## HCl-exposed hydroxylated m-HfO2(001) (starting surface 7.6 bridging OH/nm², HCl uptake 5.7 per nm²), reaction HCl(g) → HCl(surface, split or whole), 1.05 nm² cell
rev-vdW-DF2//r²SCAN+rVV10 results
remark: not checked against measurements; a rebuilt layer, which a real surface needn't reach
mean reaction energy (from zero up to this coverage): -1.01 eV
mean reaction energy (from 3.8 per nm² up to this coverage): -0.36 eV